Calculated properties

Crystal, Case, Functional, Remark, Result
α-cristobalite SiO2(101) with a single-silanol density of 4.9 nm⁻², "band of the antisymmetric C-H stretch of CH3 bonded to C (2 modes per cell) at the reacting site after the step O-H* + Hf(MeCp)2Me(OMe) → O-Hf(MeCp)Me(OMe)* + MeCpH, 1.6 nm² cell", r2SCAN+rVV10, such values missed their lab check in r2SCAN+rVV10; the product may have lower forms, lowest harmonic frequency in the band 3076 cm⁻¹; harmonic vibrational frequency of the band's highest mode 3103 cm⁻¹; harmonic wavenumber for polarization perpendicular to the surface 3082 cm⁻¹; harmonic IR band position for light polarized parallel to the surface 3095 cm⁻¹
otherwise H-saturated Si(110) surface, "band of the Si-H stretch of SiH bonded to three Si (3 modes per cell) beside the reacting site before the step SiHCl3(g) → SiCl3* + H* (at two bonded surface atoms (bare Si and bare Si)), 1.3 nm² cell", r2SCAN+rVV10, -, lowest harmonic frequency in the band 2132 cm⁻¹; harmonic vibrational frequency of the band's highest mode 2142 cm⁻¹
pristine Mo(110) slab, "band of the umbrella of CH3 bonded to Mo and Si (mixed with the antisymmetric deformation of CH3 bonded to Mo and Si; 3 modes per cell) at the reacting site after the step SiMe3(NMe2) → SiMe3* + NMe2*, 1.1 nm² cell", r2SCAN+rVV10, such values missed their lab check in r2SCAN+rVV10; the product may have lower forms, lowest harmonic frequency in the band 1300 cm⁻¹; harmonic vibrational frequency of the band's highest mode 1341 cm⁻¹
β-Si3N4(0001) covered with OH (6.0 nm⁻²) and NH (6.0 nm⁻²), "band of the bend of NH bonded to two Si (the higher in wavenumber of 2 such; 2 modes per cell) at the reacting site before the step O-H* + HfCl4 → O-HfCl3* + HCl, 1.5 nm² cell", r2SCAN+rVV10, such values missed their lab check in r2SCAN+rVV10, lowest harmonic frequency in the band 1188 cm⁻¹; harmonic vibrational frequency of the band's highest mode 1206 cm⁻¹; harmonic wavenumber for polarization perpendicular to the surface 1205 cm⁻¹; harmonic IR band position for light polarized parallel to the surface 1193 cm⁻¹